Simulation summary

Formula, System, Theory, Remark, Most stable charge state for EF at the valence band maximum of monolayer MoS2 [e], Stable charge state with the Fermi level at the conduction band minimum of monolayer MoS2 [e]
an S vacancy near the interface of amorphous HfO2 on monolayer MoS2, "1.5 Å into the monolayer MoS2 from interface 1, at a site bonded to 3 Mo", HISS, one site in one model; shallow levels aren't counted; a nearby site is lower; a lower state of another sort isn't counted; a broken-symmetry spin state, 1, -2
Mo on Al's site near the interface of amorphous Al2O3 on monolayer MoS2, "5.0 Å into the amorphous Al2O3 from interface 1, at a site bonded to 4 O", HISS, one site in one model; shallow levels aren't counted; includes a wider rearrangement of the stack, 2, 1